- LiYAuGa (F-43m): HSE06 calculated VBM–CBM gap 0.4 eV
- Tl4CePu3Se8 (R-3m): r2SCAN+rVV10 energy above hull (E_hull) 0.0 meV per atom, cohesive energy 4.35 eV/atom, ρ_calc 8.00 g/cc, ΔE_f with SOC -1.392 eV/atom
- Y3CuAl5 (P-62m): r2SCAN (remark: metallic, and in good metals electrons carry most of the heat) electronic thermal conductivity LσT at 300 K (Wiedemann–Franz) 19 W/(m·K), Pugh's ratio B/G 1.42, longitudinal wave velocity 6.16 km s⁻¹, transverse speed of sound 3.71 km s⁻¹, average speed of sound 4.10 km s⁻¹, Debye temperature 448 K, κ_ph,min 1.0 W/(m·K)
- Nb3Mn8Al (Cm): r2SCAN smallest manganese–manganese separation d_min 2.38 angstrom, nearest-neighbour Mn–Al distance 2.82 angstrom, nearest-neighbour Nb–Mn distance 2.82 angstrom, smallest niobium–niobium separation d_min 2.83 angstrom
- RbAgPaTe3 (P2_1/m): r2SCAN+rVV10 V_zz at the Rb nucleus -0.83 ×10²¹ V/m², Rb-site field-gradient asymmetry parameter 0.51, absolute value of the nuclear quadrupole coupling constant of rubidium 2.67 MHz, highest zero-field quadrupole resonance frequency of the Rb nuclei 1.39 MHz, V_zz at the Ag nucleus 2.43 ×10²¹ V/m², Ag-site field-gradient asymmetry parameter 0.44
- Zr3RhGa3Ge2 (P-62m): r2SCAN reflectance dip wavelength 520 nm, dip reflectance 47 %
- Tb7RuI12 (R-3): r2SCAN+rVV10 5d-projected electron count per Tb site in the occupied bands 2.0, 4d-projected electron count per Ru site in the occupied bands 7.2, occupied Ru 4d band center relative to the Fermi level -2.39 eV, 5p-projected electron count per I site in the occupied bands 5.3, occupied I 5p band center relative to the Fermi level -4.55 eV
- Cr3Mn (P4/mmm): r2SCAN volume per atom 14 Å³ per atom
- CsCuF4 (I4/mcm): r2SCAN shifted to the HSE06 gap optical absorption edge at 1 μm⁻¹ (direct transitions only) 4.23 eV, calculated absorption onset energy minus bandgap 0.08 eV, optical absorption edge at 10 μm⁻¹ (direct transitions only) 5.22 eV, α_dir(589 nm) 0.00 per μm, limiting efficiency of a 0.5-micrometre-thick solar cell based on the direct absorption spectrum 0.0 %
- K2OsCOBr5 (Pnma): r2SCAN+rVV10 2p-projected electron count per O site in the occupied bands 4.4, normalized first moment of the occupied O 2p projected density of states about the VBM -5.78 eV, 4p-projected electron count per Br site in the occupied bands 5.4, normalized first moment of the occupied Br 4p projected density of states about the VBM -2.06 eV
- Ti2WSi2 (P4/mbm): r2SCAN smallest silicon–silicon separation d_min 2.37 angstrom, nearest-neighbour Ti–Si distance 2.52 angstrom, nearest-neighbour W–Si distance 2.56 angstrom
- K2Pa(PO4)2 (P-3): r2SCAN ΔE_f -2.8 eV/atom
- Na2MgNpS4 (P2/m): r2SCAN absolute value of the spin moment μ_S at the Np site (SOC included) 2.76 Bohr magnetons
- Sc2TiNiIr2Al3 (Amm2): r2SCAN V_zz at the Sc nucleus 2.48 ×10²¹ V/m², Sc-site field-gradient asymmetry parameter 0.70, absolute value of the nuclear quadrupole coupling constant of scandium 13.2 MHz, highest zero-field quadrupole resonance frequency of the Sc nuclei 2.68 MHz, V_zz at the Ti nucleus 3.78 ×10²¹ V/m², Ti-site field-gradient asymmetry parameter 0.26
- LiAg2F4 (Fddd): r2SCAN V_zz at the Li nucleus 0.05 ×10²¹ V/m², Li-site field-gradient asymmetry parameter 0.55, absolute value of the nuclear quadrupole coupling constant of lithium 0.052 MHz, highest zero-field quadrupole resonance frequency of the Li nuclei 0.027 MHz, V_zz at the Ag nucleus 5.00 ×10²¹ V/m², Ag-site field-gradient asymmetry parameter 0.33
- InBi3 (C222): r2SCAN+rVV10 N_5s(E_F) of In in states/(eV·In atom) 0.10, N_5p(E_F) of In in states/(eV·In atom) 0.26, N_6s(E_F) of Bi in states/(eV·Bi atom) 0.040, N_6p(E_F) of Bi in states/(eV·Bi atom) 0.45
- GaNb2S4 (Imm2): r2SCAN DOS at the Fermi level 0.38 per eV per atom
- LaZn2Al2 (I4/mmm): r2SCAN bare Drude plasma energy 4.78 eV, minimum unscreened plasma energy over polarizations 3.83 eV, lowest bulk plasmon energy 13.36 eV, total solar absorptance of an opaque surface 40 %, fraction of daylight transmitted by a 10-nm-thick film 18 %, hyperbolic bandwidth 0.00 eV
- W2Ru5Ir (Amm2): r2SCAN G 195 GPa, Young's modulus 492 GPa, Poisson's ratio 0.26, ρ_calc 15.7 g/cc, hydrostatic bulk modulus 343 GPa, universal anisotropy index A^U 0.03
- Rb2HfI2Cl4 (I4/mmm): r2SCAN+rVV10 shifted to the HSE06 gap refractive index extrapolated to infinite wavelength 1.86, high-frequency dielectric constant 3.46, refractive index at a wavelength of 589 nm 1.92, optical birefringence (λ → ∞) 0.085, Δn(589 nm) 0.106, V_d 21
- Fe2NbTe3 (P2_1/m): r2SCAN+rVV10 (remark: metallic, and in good metals electrons carry most of the heat) Pugh's ratio B/G 1.52, longitudinal wave velocity 2.92 km s⁻¹, transverse speed of sound 1.73 km s⁻¹, average speed of sound 1.91 km s⁻¹, Debye temperature 197 K, κ_ph,min 0.42 W/(m·K)
- (PCl4)(Cl3) (P-42_1m): r2SCAN+rVV10 n-type DOS effective mass 2.5 m_0, N_c at 300 K 9.9e+19 cm⁻³, splitting between the lowest and second-lowest conduction bands 0.12 eV, effective mass of a hole (m*_h) 23 m_0, hole density-of-states effective mass 20 m_0, effective DOS N_v (T = 300 K) 2.2e+21 cm⁻³
- ZrTa2Mn3 (P4/mmm): r2SCAN bulk modulus B 209 GPa
- AgBS4O14 (P2_1/c): r2SCAN shifted to the HSE06 gap optical absorption edge at 1 μm⁻¹ (direct transitions only) 6.68 eV, calculated absorption onset energy minus bandgap 0.75 eV, optical absorption edge at 10 μm⁻¹ (direct transitions only) 7.63 eV, α_dir(589 nm) 0.00 per μm, limiting efficiency of a 0.5-micrometre-thick solar cell based on the direct absorption spectrum 0.0 %